Calculated properties

Co(CH2CHCH2)(CO)3* scission to Co(CH2CHCH)(CO)3* + H* on Si-terminated CoSi2 (111) precovered by 8.1 H nm⁻², supercell area of 1.49 nm² by rev-vdW-DF2 (remark: this method missed its lab check on clean surfaces' barriers; the layer has a lower arrangement that the search missed; the barrier may be far too high, as the path may not begin at the reactant's lowest pose; any barrier to entering the layer is left out) => transition-state energy relative to the gas-phase reactant -0.32 eV
transfer of one iodine atom from AlI3* to the surface, leaving AlI2*, on Cl-modified CoAl(110) (Al/Co-terminated, 6.6 preadsorbed Cl/nm²), supercell area of 0.91 nm² by r2SCAN+rVV10//rev-vdW-DF2 (remark: the same calculation in rev-vdW-DF2 missed its lab check on clean surfaces' barriers; the saddle has no imaginary mode on a rigid slab; the layer rearranges into a higher form than its reference, and a lower one may exist; any barrier to entering the layer is left out; the slab's lower magnetic state isn't used) => transition-state energy relative to the gas-phase reactant -0.79 eV